{"compound": "monocation [Ce(C2H6O7P2)(H2O)6]⁺ in water solution", "system": "capped square antiprismatic, doublet, ligand bound by 1 alcohol OH and 2 phosphoryl O, protonated at coordinated alcohol O and phosphoryl O ×2; ligand, in any protonation state: 1-hydroxyethane-1,1-diphosphonate", "method": "B3LYP-D4/C-PCM with no outer waters", "shortest Ce–O(phosphoryl) bond length [Å]": 2.451, "d_max(Ce–O_phosphoryl) [Å]": 2.490, "bond length between cerium and the ligand's alcohol OH [Å]": 2.711, "shortest Ce–OH2 bond length [Å]": 2.598, "longest Ce–O(H2O) bond [Å]": 2.642}
{"compound": "aqueous [Ce(C2H4O7P2)(H2O)4]⁻", "system": "roughly pentagonal bipyramidal, doublet, ligand bound by 3 phosphoryl O, protonated at alcohol O; ligand, in any protonation state: 1-hydroxyethane-1,1-diphosphonate", "method": "B3LYP-D4/C-PCM with no outer waters", "shortest Ce–O(phosphoryl) bond length [Å]": 2.345, "d_max(Ce–O_phosphoryl) [Å]": 2.566, "shortest Ce–OH2 bond length [Å]": 2.600, "longest Ce–O(H2O) bond [Å]": 2.643}